Simulation summary

- W3MoTe8 (P-6m2): rev-vdW-DF2 lattice parameter along the a axis 3.535 angstrom, unit cell dimension c 28.21 angstrom, mass density 9.075 g cm⁻³, average nearest-neighbor distance 2.735 angstrom, minimum distance from W to its nearest neighbors 2.737 angstrom, distance from tungsten to the furthest atom in its first coordination sphere 2.737 angstrom
- ZrTa2C3 (C2/m), C2/m order: DFT-PBE density of states N(E) averaged over approximately E$_F$ ± 0.4 eV 0.289 states/eV per atom, energy per atom referenced to the Immm atomic arrangement -9.711 meV per atom
- orthorhombic TiHf$_2$SiO$_8$ (Cmm2), -2% isotropic strain within the (100) plane: DFT-PBE average in-plane normal stress (+ tensile, − compressive) -12.75 GPa
- tetragonal SnAuCu (I4/mmm), -1.5% isotropic strain within the (110) plane: DFT-PBE strain perpendicular to the (110) plane 1.880 %